Calculated properties

1. GaEt3 adsorbed on bare θ-TaN(0001), ending in Ta, adsorbed as the whole molecule, 1.12 per square nanometre: r²SCAN+rVV10 (remark: the surface is metastable, as it has a lower form; at best metastable, as a reacted form is lower in r2SCAN+rVV10) net Bader charge on the adsorbate -0.91 e, work function change on adsorption -1.17 eV